Simulation summary

Within r²SCAN, Ti2Si2AsSe (P4mm) is found to have an ε_2 at 3 eV excluding the intraband (Drude) term of 23 and an ε_2 at 5 eV excluding the intraband (Drude) term of 14. Within r²SCAN, Fe2CoPt (P4/mmm) is found to have an ε_2 at 0.5 eV excluding the intraband (Drude) term of 47, an ε_2 at 0.75 eV excluding the intraband (Drude) term of 66, an ε_2 at 1 eV excluding the intraband (Drude) term of 62, an ε_2 at 1.25 eV excluding the intraband (Drude) term of 44, an ε_2 at 1.5 eV excluding the intraband (Drude) term of 38 and an ε_2 at 2 eV excluding the intraband (Drude) term of 33. Within r²SCAN, tetragonal Mg6PdGa (I4/mmm, tetragonal) is found to have an ε_2 at 3 eV excluding the intraband (Drude) term of 5.1 and an ε_2 at 5 eV excluding the intraband (Drude) term of 2.3. Within r²SCAN, orthorhombic Sr2Ru2GeN (Immm, orthorhombic) is found to have an ε_2 at 0.5 eV excluding the intraband (Drude) term of 14, an ε_2 at 0.75 eV excluding the intraband (Drude) term of 7.2, an ε_2 at 1 eV excluding the intraband (Drude) term of 10, an ε_2 at 1.25 eV excluding the intraband (Drude) term of 14, an ε_2 at 1.5 eV excluding the intraband (Drude) term of 11 and an ε_2 at 2 eV excluding the intraband (Drude) term of 11. Within r²SCAN, orthorhombic Ni6GeB2 (Immm, orthorhombic) is found to have an ε_2 at 3 eV excluding the intraband (Drude) term of 9.3 and an ε_2 at 5 eV excluding the intraband (Drude) term of 8.1. monoclinic Ca4MgRh (C2/c, monoclinic) was studied in r²SCAN, where its ε_2 at 0.5 eV excluding the intraband (Drude) term equals 83, its ε_2 at 0.75 eV excluding the intraband (Drude) term equals 47, its ε_2 at 1 eV excluding the intraband (Drude) term equals 29, its ε_2 at 1.25 eV excluding the intraband (Drude) term equals 18, its ε_2 at 1.5 eV excluding the intraband (Drude) term equals 12 and its ε_2 at 2 eV excluding the intraband (Drude) term equals 6.9. Within r²SCAN, tetragonal PrOsPO (P4/nmm, tetragonal) is found to have an ε_2 at 3 eV excluding the intraband (Drude) term of 8.6 and an ε_2 at 5 eV excluding the intraband (Drude) term of 4.1. tetragonal Ca2LaInN (P4/mmm, tetragonal) was studied in r²SCAN+rVV10, where its ε_2 at 0.5 eV excluding the intraband (Drude) term equals 19, its ε_2 at 0.75 eV excluding the intraband (Drude) term equals 11, its ε_2 at 1 eV excluding the intraband (Drude) term equals 5.0, its ε_2 at 1.25 eV excluding the intraband (Drude) term equals 4.3, its ε_2 at 1.5 eV excluding the intraband (Drude) term equals 5.5 and its ε_2 at 2 eV excluding the intraband (Drude) term equals 8.7. Within r²SCAN, La2Pd4CuZn3 (P-4m2) is found to have an ε_2 at 0.5 eV excluding the intraband (Drude) term of 72, an ε_2 at 0.75 eV excluding the intraband (Drude) term of 67, an ε_2 at 1 eV excluding the intraband (Drude) term of 42, an ε_2 at 1.25 eV excluding the intraband (Drude) term of 24, an ε_2 at 1.5 eV excluding the intraband (Drude) term of 20 and an ε_2 at 2 eV excluding the intraband (Drude) term of 13. orthorhombic HfIn2 (Cmcm, orthorhombic) was studied in r²SCAN, where its ε_2 at 0.5 eV excluding the intraband (Drude) term equals 47, its ε_2 at 0.75 eV excluding the intraband (Drude) term equals 42, its ε_2 at 1 eV excluding the intraband (Drude) term equals 34, its ε_2 at 1.25 eV excluding the intraband (Drude) term equals 27, its ε_2 at 1.5 eV excluding the intraband (Drude) term equals 27 and its ε_2 at 2 eV excluding the intraband (Drude) term equals 23. orthorhombic ThRuAl (Pnma, orthorhombic) was studied in r²SCAN, where its ε_2 at 0.5 eV excluding the intraband (Drude) term equals 65, its ε_2 at 0.75 eV excluding the intraband (Drude) term equals 37, its ε_2 at 1 eV excluding the intraband (Drude) term equals 32, its ε_2 at 1.25 eV excluding the intraband (Drude) term equals 40, its ε_2 at 1.5 eV excluding the intraband (Drude) term equals 37 and its ε_2 at 2 eV excluding the intraband (Drude) term equals 26. Within r²SCAN, Yb2AlSi2 (P4/mbm) is found to have an ε_2 at 0.5 eV excluding the intraband (Drude) term of 47, an ε_2 at 0.75 eV excluding the intraband (Drude) term of 48, an ε_2 at 1 eV excluding the intraband (Drude) term of 32, an ε_2 at 1.25 eV excluding the intraband (Drude) term of 20, an ε_2 at 1.5 eV excluding the intraband (Drude) term of 18 and an ε_2 at 2 eV excluding the intraband (Drude) term of 14. Within r²SCAN+rVV10, tetragonal Ba7Bi2SbO2 (I4/mmm, tetragonal) is found to have an ε_2 at 0.5 eV excluding the intraband (Drude) term of 11, an ε_2 at 0.75 eV excluding the intraband (Drude) term of 5.8, an ε_2 at 1 eV excluding the intraband (Drude) term of 2.7, an ε_2 at 1.25 eV excluding the intraband (Drude) term of 1.5, an ε_2 at 1.5 eV excluding the intraband (Drude) term of 1.1 and an ε_2 at 2 eV excluding the intraband (Drude) term of 4.6. Within r²SCAN, tetragonal Zn12Sn (I4/mmm, tetragonal) is found to have an ε_2 at 0.5 eV excluding the intraband (Drude) term of 238, an ε_2 at 0.75 eV excluding the intraband (Drude) term of 164, an ε_2 at 1 eV excluding the intraband (Drude) term of 102, an ε_2 at 1.25 eV excluding the intraband (Drude) term of 74, an ε_2 at 1.5 eV excluding the intraband (Drude) term of 50 and an ε_2 at 2 eV excluding the intraband (Drude) term of 25. Within r²SCAN, La3NiIn11 (P4/mmm) is found to have an ε_2 at 3 eV excluding the intraband (Drude) term of 9.3 and an ε_2 at 5 eV excluding the intraband (Drude) term of 7.9. Co2PdTe4 (Fd-3m) was studied in r²SCAN, where its ε_2 at 3 eV excluding the intraband (Drude) term equals 14 and its ε_2 at 5 eV excluding the intraband (Drude) term equals 5.9. rhombohedral CaPtAl4Ge2 (R-3m, rhombohedral) was studied in r²SCAN, where its ε_2 at 3 eV excluding the intraband (Drude) term equals 16 and its ε_2 at 5 eV excluding the intraband (Drude) term equals 9.4. Within r²SCAN, tetragonal ZrNi9Al2 (P4/mmm, tetragonal) is found to have an ε_2 at 3 eV excluding the intraband (Drude) term of 15 and an ε_2 at 5 eV excluding the intraband (Drude) term of 7.9. La3Cu2Ga (Cmmm) was studied in r²SCAN, where its ε_2 at 3 eV excluding the intraband (Drude) term equals 11 and its ε_2 at 5 eV excluding the intraband (Drude) term equals 8.0. tetragonal LaPt2Ga2 (I4/mmm, tetragonal) was studied in r²SCAN, where its ε_2 at 0.5 eV excluding the intraband (Drude) term equals 49, its ε_2 at 0.75 eV excluding the intraband (Drude) term equals 51, its ε_2 at 1 eV excluding the intraband (Drude) term equals 31, its ε_2 at 1.25 eV excluding the intraband (Drude) term equals 18, its ε_2 at 1.5 eV excluding the intraband (Drude) term equals 11 and its ε_2 at 2 eV excluding the intraband (Drude) term equals 7.5. Within r²SCAN, trigonal SrGe2 is found to have an ε_2 at 3 eV excluding the intraband (Drude) term of 20 and an ε_2 at 5 eV excluding the intraband (Drude) term of 8.4. Au2In2Bi (Cmc21) was studied in r²SCAN, where its ε_2 at 3 eV excluding the intraband (Drude) term equals 10 and its ε_2 at 5 eV excluding the intraband (Drude) term equals 3.8. ZrNiGa2 (Cmcm) was studied in r²SCAN, where its ε_2 at 0.5 eV excluding the intraband (Drude) term equals 20, its ε_2 at 0.75 eV excluding the intraband (Drude) term equals 21, its ε_2 at 1 eV excluding the intraband (Drude) term equals 23, its ε_2 at 1.25 eV excluding the intraband (Drude) term equals 33, its ε_2 at 1.5 eV excluding the intraband (Drude) term equals 30 and its ε_2 at 2 eV excluding the intraband (Drude) term equals 18. Within r²SCAN, orthorhombic Ba2PtAuAl4 (Amm2, orthorhombic) is found to have an ε_2 at 0.5 eV excluding the intraband (Drude) term of 48, an ε_2 at 0.75 eV excluding the intraband (Drude) term of 39, an ε_2 at 1 eV excluding the intraband (Drude) term of 26, an ε_2 at 1.25 eV excluding the intraband (Drude) term of 19, an ε_2 at 1.5 eV excluding the intraband (Drude) term of 16 and an ε_2 at 2 eV excluding the intraband (Drude) term of 11. Sr2Ca6Ni (Fm-3m) was studied in r²SCAN, where its ε_2 at 0.5 eV excluding the intraband (Drude) term equals 65, its ε_2 at 0.75 eV excluding the intraband (Drude) term equals 34, its ε_2 at 1 eV excluding the intraband (Drude) term equals 23, its ε_2 at 1.25 eV excluding the intraband (Drude) term equals 15, its ε_2 at 1.5 eV excluding the intraband (Drude) term equals 12 and its ε_2 at 2 eV excluding the intraband (Drude) term equals 6.9. tetragonal Sr2Pt4InBi3 (P-4m2, tetragonal) was studied in r²SCAN+rVV10, where its ε_2 at 0.5 eV excluding the intraband (Drude) term equals 58, its ε_2 at 0.75 eV excluding the intraband (Drude) term equals 35, its ε_2 at 1 eV excluding the intraband (Drude) term equals 29, its ε_2 at 1.25 eV excluding the intraband (Drude) term equals 19, its ε_2 at 1.5 eV excluding the intraband (Drude) term equals 19 and its ε_2 at 2 eV excluding the intraband (Drude) term equals 15. monoclinic SrIr2Sb2 (P2_1/m, monoclinic) was studied in r²SCAN, where its ε_2 at 3 eV excluding the intraband (Drude) term equals 6.9 and its ε_2 at 5 eV excluding the intraband (Drude) term equals 7.7. Within r²SCAN, cubic CaYAgSn (F-43m, cubic) is found to have an ε_2 at 0.5 eV excluding the intraband (Drude) term of 19, an ε_2 at 0.75 eV excluding the intraband (Drude) term of 15, an ε_2 at 1 eV excluding the intraband (Drude) term of 18, an ε_2 at 1.25 eV excluding the intraband (Drude) term of 24, an ε_2 at 1.5 eV excluding the intraband (Drude) term of 21 and an ε_2 at 2 eV excluding the intraband (Drude) term of 15. HfPd12Sn3 (P4/mmm) was studied in r²SCAN, where its ε_2 at 0.5 eV excluding the intraband (Drude) term equals 41, its ε_2 at 0.75 eV excluding the intraband (Drude) term equals 43, its ε_2 at 1 eV excluding the intraband (Drude) term equals 42, its ε_2 at 1.25 eV excluding the intraband (Drude) term equals 43, its ε_2 at 1.5 eV excluding the intraband (Drude) term equals 41 and its ε_2 at 2 eV excluding the intraband (Drude) term equals 33. Within r²SCAN, tetragonal ZrAu8 (I4/mmm, tetragonal) is found to have an ε_2 at 3 eV excluding the intraband (Drude) term of 20 and an ε_2 at 5 eV excluding the intraband (Drude) term of 7.3. Within r²SCAN, hexagonal RhPdSn (P6_3/mmc, hexagonal) is found to have an ε_2 at 0.5 eV excluding the intraband (Drude) term of 69, an ε_2 at 0.75 eV excluding the intraband (Drude) term of 48, an ε_2 at 1 eV excluding the intraband (Drude) term of 29, an ε_2 at 1.25 eV excluding the intraband (Drude) term of 18, an ε_2 at 1.5 eV excluding the intraband (Drude) term of 16 and an ε_2 at 2 eV excluding the intraband (Drude) term of 15. rhombohedral HfTe2 (R-3m, rhombohedral) was studied in r²SCAN+rVV10, where its ε_2 at 3 eV excluding the intraband (Drude) term equals 3.8 and its ε_2 at 5 eV excluding the intraband (Drude) term equals 9.5.